Simulation summary

Sb(0001) on a corundum-type In$_{2}$O$_{3}$(0001) substrate; r2SCAN+rVV10 with HSE06 band edges; n-SBH 0.27 eV
Al(111) on a Pt$_{2}$Si(100) substrate; r2SCAN+rVV10; interfacial distance 1.91 Å
I4/mmm WSi$_{2}$(110) on Pm-3m SrTiO$_{3}$(110); r2SCAN+rVV10; smallest cross-interface atomic separation 1.75 Å; potential step due to the interface dipole 0.29 eV
Sb$_{3}$Co/HfO$_{2}$; r2SCAN (remark: a learned potential made the glass; this method failed a lab check: effective work function on HfO₂); EWF 4.653 eV